vdW-DF-cx predicts that a 2D sheet of In3GaTe2Se2 (remark: doubtful: it includes the strain energy of another functional's geometry) has an energy of mixing from In3GaSe4 and In3GaTe4 as such sheets of 14.04 meV/atom.